Within r2SCAN meta-GGA, Ba5Ga5Si (barium gallium silicide) (space group P-6m2) is found to have a unscreened plasma energy of free electrons of 2.45 eV, a least unscreened plasma energy over polarisations of 2.15 eV, a lowest plasmon of 9.97 eV, a sunlight absorbed by an opaque piece of 50 %, a daylight through a 10 nm film of 25 % and a width of hyperbolic range of 0.00 eV. Ca3NiAl3Ge2 (calcium nickel aluminum germanide) (space group P-62m) was studied in r2SCAN meta-GGA, where its unscreened plasma energy of free electrons equals 3.27 eV, its least unscreened plasma energy over polarisations equals 2.80 eV, its lowest plasmon equals 14.07 eV, its sunlight absorbed by an opaque piece equals 48 %, its daylight through a 10 nm film equals 20 % and its width of hyperbolic range equals 0.00 eV. intermetallic TiCuGaAl (space group Pmmm) was studied in r2SCAN meta-GGA, where its unscreened plasma energy of free electrons equals 4.71 eV, its least unscreened plasma energy over polarisations equals 4.39 eV, its lowest plasmon equals 16.34 eV, its sunlight absorbed by an opaque piece equals 48 %, its daylight through a 10 nm film equals 27 % and its width of hyperbolic range equals 0.00 eV. Within r2SCAN meta-GGA, Zr8ZnC4 (zirconium zinc carbide) (space group I4/m) is found to have a unscreened plasma energy of free electrons of 2.50 eV, a least unscreened plasma energy over polarisations of 2.14 eV, a lowest plasmon of 16.46 eV, a sunlight absorbed by an opaque piece of 49 %, a daylight through a 10 nm film of 36 % and a width of hyperbolic range of 0.00 eV. intermetallic MgTiAg2 (space group Fm-3m) was studied in r2SCAN meta-GGA, where its unscreened plasma energy of free electrons equals 3.49 eV, its lowest plasmon equals 9.92 eV, its plasmonic quality −ε1/ε2 at 633 nm equals 0.13, its sunlight absorbed by an opaque piece equals 44 %, its daylight through a 10 nm film equals 29 % and its mean interband ε2 from 800 to 2500 nm equals 32. Within r2SCAN meta-GGA, intermetallic Pd2AuBi (space group P4/mmm) is found to have a unscreened plasma energy of free electrons of 5.29 eV, a least unscreened plasma energy over polarisations of 5.14 eV, a plasmonic quality −ε1/ε2 at 633 nm of 0.22, a sunlight absorbed by an opaque piece of 36 %, a daylight through a 10 nm film of 19 % and a width of hyperbolic range of 0.00 eV. intermetallic Sc3PtAuIn3 (space group P-6) was studied in r2SCAN meta-GGA, where its unscreened plasma energy of free electrons equals 4.13 eV, its least unscreened plasma energy over polarisations equals 2.98 eV, its lowest plasmon equals 12.54 eV, its plasmonic quality −ε1/ε2 at 633 nm equals 0.22, its sunlight absorbed by an opaque piece equals 39 % and its daylight through a 10 nm film equals 25 %. Within r2SCAN meta-GGA, intermetallic Ba2Zn4Ga3Sn (space group P-4m2) is found to have a unscreened plasma energy of free electrons of 4.95 eV, a least unscreened plasma energy over polarisations of 3.70 eV, a lowest plasmon of 11.35 eV, a plasmonic quality −ε1/ε2 at 633 nm of 0.02, a sunlight absorbed by an opaque piece of 39 % and a daylight through a 10 nm film of 24 %.